r2SCAN+U+rVV10 predicts that K3Na3FeCl8 [C2/m] has a mean electron mass of 27.00 m_e. r2SCAN predicts that ThSiO4 [P21/c] has a mean electron mass of 7.90 m_e. r2SCAN+rVV10 predicts that Cs$_2$Ni$_3$Se$_4$ [Fmmm] has a mean electron mass of 1.20 m_e. r2SCAN+rVV10 gives Cs2CaAt2Cl2 [I4/mmm] a mean electron mass of 0.31 m_e.